{"formula": "hydroxylated monoclinic ZrO2(001), with 7.5 bridging OH per nm²", "case": "surface Zr atom (bonded to 6 O, and to O of the adsorbate; 1.1 Å below the adsorbate-free surface's top heavy atom) beside the adsorbed product of the step O-Hf(NEtMe)3* + H2O → O-Hf(NEtMe)2(OH)* + HNEtMe (earlier: Hf(NEtMe)4 binds at O-H and loses NEtMe as HNEtMe), coverage 0.93 per nm²", "xc": "HSE06 ΔSCF on r2SCAN+rVV10 geometries", "remark": "its lab check passed, but had no case like this; the product may have lower forms; less sure for a transition metal in a compound", "Zr 3d5/2 core-level shift with respect to the substrate line [eV]": -0.09}